First-principles data

Compound & Space group & Case & Functional & Remark & ²⁹Si isotropic hyperfine coupling constant [MHz] & Anisotropic ²⁹Si hyperfine constant b (A∥ = a + 2b) [MHz] \\
\hline
diamond cubic silicon & Fd-3m & Au–Fe complex (Au_Si–Fe_i), charge +1, spin 1, about Cs symmetry, nucleus: Si with 3 Si at 2.36 to 2.38 Å, 1 Au at 2.49 Å and 1 Fe at 2.57 Å, 2.57 Å from the atom with the most spin, mean of 2 alike & DFT-HSE06 & may be spin-contaminated; the isotropic part lacks core polarization & 15.2 & 6.75 \\
4H-silicon carbide & - & Mo at the Si position, 4H polytype, charge -1, spin 3/2, on the quasi-cubic site of Si, about Cs symmetry, nucleus: Si with 4 C at 1.83 to 1.89 Å, 3.12 Å from the atom with the most spin, mean of 2 alike & PBEsol on HSE06 geometries & the isotropic part lacks core polarization & -16.1 & -0.93 \\
zinc blende Si0.5Ge0.5 & - & Zn at the Si position, an ordered alloy, charge 0, spin 1, about C3v symmetry, nucleus: Si with 4 Ge at 2.40 to 2.41 Å, 2.4 Å from the atom with the most spin, mean of 6 alike & DFT-HSE06 & probably depends on the cell's size; the isotropic part lacks core polarization & -0.64 & -2.17 \\
ZrSiO4 & I41/amd & La on Zr's site next to a vacancy of O, charge -2, spin 1/2, about Cs symmetry, nucleus: Si with 3 O at 1.69 to 1.72 Å, 3.03 Å from the atom with the most spin & DFT-HSE06 & the isotropic part lacks core polarization & -123 & -9.14 \\
tetragonal hafnium orthosilicate & I41/amd & Al–P complex (Al_Si–P_Si), charge -1, spin 1/2, about C1 symmetry, nucleus: Si with 4 O at 1.62 to 1.63 Å, 5.5 Å from the atom with the most spin & r2SCAN on HSE06 geometries & this charge is never the stable one; the isotropic part lacks core polarization & -1.80 & -0.22 \\
β-Si3N4 & P63/m & interstitial Rh, charge -2, spin 1/2, about C3h symmetry, nucleus: Si with 4 N at 1.73 to 1.75 Å, 3.08 Å from the atom with the most spin, mean of 6 alike & PBEsol on HSE06 geometries & this charge is never the stable one; the isotropic part lacks core polarization & 2.39 & -0.33 \\
alpha-quartz silicon dioxide & - & C–K complex (C_O–K_i), charge +1, spin 1, about C1 symmetry, nucleus: Si with 4 O at 1.61 to 1.62 Å, 4.32 Å from the atom with the most spin & DFT-HSE06 & the isotropic part lacks core polarization & -3.90 & -0.45 \\
α-aluminium oxide & R-3c & Si–Zr complex (Si_Al–Zr_Al), charge +1, spin 1/2, about C1 symmetry, nucleus: Si with 6 O at 1.69 to 1.91 Å, part of the defect, 3.31 Å from the atom with the most spin & PBEsol on HSE06 geometries & this charge is never the stable one; the isotropic part lacks core polarization & -112 & -1.88 \\
Si2N2O & Cmc21 & vanadium (V, which isn't a vacancy) on Si's site, charge -2, spin 3/2, about C1 symmetry, nucleus: Si with 1 O at 1.63 Å and 3 N at 1.63 to 1.75 Å, 3.06 Å from the atom with the most spin & r2SCAN on HSE06 geometries & the isotropic part lacks core polarization & -10.7 & 0.51 \\